the reaction CoCp(CO)2* → Co(cyclo[CCHCHCHCH])(CO)2* + H* on Co/Si-terminated CoSi(100) precovered with 1.9 (Cp) per nm² (1.56 nm² of surface per periodic cell) was studied in harmonic transition-state theory on optB88-vdW//rev-vdW-DF2 (remark: the same calculation in rev-vdW-DF2 missed its lab check on clean surfaces' barriers; an adsorbed state may be short-lived; may be too fast, as any rise to the separated fragments isn't counted), where its log10 of the forward rate coefficient in s⁻¹ at 200 °C equals 10.7, its log10 of the forward rate coefficient in s⁻¹ at 300 °C equals 11.2 and its log10 of the forward rate coefficient in s⁻¹ at 400 °C equals 11.5.

Within PBEsol on HSE06 geometries, B on Ga's site next to interstitial Be in wurtzite GaN (space group P63mc) (charge +1, spin 1/2, about Cs symmetry, nucleus: Ga with 4 N at 1.91 to 2.11 Å and 1 Be at 2.54 Å, 3.45 Å from the atom with the most spin, mean of 2 alike) (remark: this charge is never the stable one; the isotropic part lacks core polarization) is found to have a ⁶⁹Ga isotropic hyperfine coupling of 43.9 MHz and an axial hyperfine coupling constant b of ⁶⁹Ga (with A∥ = a + 2b) of 1.87 MHz.

Within ωB97M-V/SMD//B3LYP-D4, the third intermediate in the aqueous cleavage of the Si-N bond of Si(NH2)(OH)2-NHSiH3 (a cluster model of silicon nitride) by HF with H3PO4 (3 further explicit waters, etchant at 1 mol/L, its parts already together, associative path; at this point: adduct) is found to have a Wiberg bond index of the Si–N bond to the leaving group of 0.44, an intrinsic atomic orbital (IAO) charge on the Si center of 1.83 e, an IAO atomic charge on the departing N atom of -0.93 e and a Si-F WBO (newly formed bond) of 0.51.

Within optB88-vdW on rev-vdW-DF2 geometries, an ordered monolayer of the alkene C8H8 (Ge-H* + R-CH=CH2 → Ge-CH2CH2R*, R = phenyl) on H-passivated Ge(111) surface with one H per top-layer Ge (remark: this kind of calculation missed its lab check) is found to have a preferred areal density based on per-molecule energy (3.61 versus 4.81) of 3.61 molecules/nm².

Within HSE06 at r2SCAN's lattice, the B_Al–Hf_Al pair in wurtzite aluminum nitride (charge state -1, C1 symmetry) (remark: the ground state's spin is unsure) is found to have an average distance between the defect B atom and 3 neighboring N atoms of 1.649 Å.

Within r2SCAN molecular dynamics, the recoil ejection of AlF from the surface of F-modified Al(110) (13.3 F nm⁻² added to the bare surface) (12.36 eV outward recoil normal to the surface applied to all of AlF including shared ligands, one trajectory, 1 Al-Al, 5 Al-F, 1 F-Al bonds to the surface, Al 2.37 Å below the highest atom, A = 0.90 nm², T = 0 K) is found to have a sphere-integrated magnetic moment on the AlF fragment after 7.68 fs of 0.00 μB, a sphere-integrated magnetic moment on the AlF fragment after 16.6 fs of 0.00 μB, a sphere-integrated magnetic moment on the AlF fragment after 27.33 fs of 0.26 μB, a sphere-integrated magnetic moment on the AlF fragment after 39.33 fs of 0.33 μB, a sphere-integrated magnetic moment on the AlF fragment after 55.7 fs of 0.26 μB and a sphere-integrated magnetic moment on the AlF fragment after 76.85 fs of 0.24 μB.

Within LAK on r2SCAN geometries, an O atom (bonded to 2 In, 1 Ga and 1 Zn; 2.86 Å from the defect) at interstitial H (charge -1; as H on metal; nearest metals In at 1.8 Å, In at 2.1 Å, In at 2.8 Å, Ga at 3.1 Å and In at 3.2 Å) in amorphous multicomponent oxide with In, Ga and Zn cations in a mole ratio of 2:1:1 (remark: such values missed their lab check; a learned potential made the glass; usually not the lowest form at this charge) is found to have a C_Q (e²qQ/h) of ¹⁷O of -3.21 MHz.

The F_O–La_Zr pair in zircon (ZrSiO₄) (global-minimum configuration found for each charge state) was studied in HSE06 (remark: the supercell may bias an open shell's anisotropy; not checked against measurements), where its E_f(strained) − E_f(unstrained) for q = +1 at E_F = E_VBM, hydrostatic ΔV/V_0 = -1.5% equals 382 meV, its E_f(strained) − E_f(unstrained) for q = +1 at E_F = E_VBM, hydrostatic ΔV/V_0 = +1.5% equals -374 meV, its change in defect formation energy at -2% biaxial strain in the (001) plane for charge state +1, with the Fermi level at the VBM equals 560 meV, its change in defect formation energy at +2% biaxial strain in the (001) plane for charge state +1, with the Fermi level at the VBM equals -470 meV, its E_form(ε = -1%) − E_form(ε = 0), uniaxial σ ∥ [100], q = +1, E_F = E_V, lowest-energy orientation equals 100 meV and its E_form(ε = +1%) − E_form(ε = 0), uniaxial σ ∥ [100], q = +1, E_F = E_V, lowest-energy orientation equals -150 meV.